{"formula": "O3PY3", "sg": "C2/m, #12", "case": "hole-type charge carriers", "xc": "r²SCAN + SOC", "(PF/τ)_max (300 K) [×10¹⁰ W/(m K² s)]": 20, "(PF/τ)_max (600 K) [×10¹⁰ W/(m K² s)]": 50, "(PF/τ)_max (900 K) [×10¹⁰ W/(m K² s)]": 69}
{"formula": "xenotime O4PY", "sg": "I41/amd, #141", "case": "electron carriers", "xc": "HSE06 + SOC", "(PF/τ)_max (300 K) [×10¹⁰ W/(m K² s)]": 20, "(PF/τ)_max (600 K) [×10¹⁰ W/(m K² s)]": 45, "(PF/τ)_max (900 K) [×10¹⁰ W/(m K² s)]": 61}
{"formula": "CdGaPS", "sg": "R3m", "case": "holes", "xc": "HSE06 + SOC", "(PF/τ)_max (300 K) [×10¹⁰ W/(m K² s)]": 9.2, "(PF/τ)_max (600 K) [×10¹⁰ W/(m K² s)]": 26, "(PF/τ)_max (900 K) [×10¹⁰ W/(m K² s)]": 51}
{"formula": "B2O6Sr3", "sg": "R-3c, #167", "case": "electron carriers", "xc": "HSE06 + SOC", "(PF/τ)_max (300 K) [×10¹⁰ W/(m K² s)]": 2.9, "(PF/τ)_max (600 K) [×10¹⁰ W/(m K² s)]": 8.1, "(PF/τ)_max (900 K) [×10¹⁰ W/(m K² s)]": 15}